formula  case  theory  remark  result
clean Rh(111) surface  O atom (bonded to C, and to 2 Rh of the surface) of intact adsorbed acetone, areal coverage of 1.01 per square nanometer  r2SCAN+rVV10  -  length of the O–C bond 1.39 Å; d(O–Rh_surf) 2.14 Å; height h above the top non-H atom of the adsorbate-free slab 1.7 Å
clean Ru(0001) surface  O atom (in C4H10AlO; bonded to C and Al, and to Ru of the surface) of reacted AlMe2(OiPr) (split into C4H10AlO (on Ru) and CH3 (on Ru)), areal coverage of 0.99 per square nanometer  r2SCAN+rVV10  other products may be lower  length of the O–C bond 1.43 Å; length of the O–Al bond 1.80 Å; d(O–Ru_surf) 2.16 Å; height h above the top non-H atom of the adsorbate-free slab 2.2 Å
a-SiO2 (4.1 Si-CH3/nm²)  O atom (in a molecule with no bond to the surface; bonded to C and Si; one of 3 alike) of intact adsorbed SiPh(OMe)3, areal coverage of 0.69 per square nanometer  r2SCAN+rVV10  one small patch, and a learned potential made the glass  length of the O–C bond 1.43 Å; length of the O–Si bond 1.63 Å; height h above the top non-H atom of the adsorbate-free slab 0.6 Å
4H-carborundum  O interstitial neighboring a Ga-for-Si substitution, 4H polytype, charge state +1, point group Cs  DFT-r2SCAN  -  length of the defect's O-C bond 1.307 Å; total spin magnetic moment 0 Bohr magnetons